formula	symmetry	system	theory	remark	result
VOF3	P21/c	holes	HSE06 + spin-orbit coupling	The holes are so heavy that they may hop rather than move in bands, which the calculation assumes	peak τ-scaled power factor σS²/τ at room temperature 6.8 ×10¹⁰ W/(m K² s); peak τ-scaled power factor σS²/τ at 600 K 6.3 ×10¹⁰ W/(m K² s); peak τ-scaled power factor σS²/τ at 900 K 5.8 ×10¹⁰ W/(m K² s)
Ba5P5I3	C2/m, no. 12	-	r2SCAN+rVV10	-	upper limit of the phonon spectrum 491 cm⁻¹; average phonon frequency 135 cm⁻¹; Debye temp. (from avg. phonon frequency) 259 K; max. phononic bandgap width 111 cm⁻¹; zero-point energy correction 25.1 meV atom⁻¹; specific heat at constant volume at 298 K 0.252 J g⁻¹ K⁻¹